Computed values

With DFT (r2SCAN), we obtain for Ca2SnGeS4 [P31] a density of 3.50 g/cm³, an energy above competing phases of 79 meV/atom and a cohesive energy of 4.25 eV/atom. With DFT (PBEsol), we obtain for Mn4AuB4 [Immm] a density of 9.35 g/cm³, an energy above competing phases of 103 meV/atom and a states at Fermi level of 0.51 per eV per atom. Calculations on AcO [F-43m] with r²SCAN+rVV10 yield a volume of 25.2 Å³/atom. Calculations on Be4ThN4 [I422] with hybrid DFT (HSE06) yield a calculated least direct gap of 2.65 eV and a calculated band gap with spin-orbit coupling of 2.26 eV. Calculations on tetragonal YOF [P4/nmm] with DFT (r2SCAN) yield a shear modulus of 57 GPa and a Young's modulus of 150 GPa. Calculations on NaLa4Y22N26 [P4/mmm] (spin-unpolarized) with DFT (r2SCAN) yield a density of 5.53 g/cm³, a cohesive energy of 6.19 eV/atom and a states at Fermi level of 0.049 per eV per atom. Calculations on NiZrTe2 [P3m1] with DFT (r2SCAN) yield a shear modulus of 39 GPa and a Young's modulus of 102 GPa. Calculations on RaSiSe3(101) surface [Pnma] with DFT (r2SCAN) yield a surface energy of 0.33 J/m2.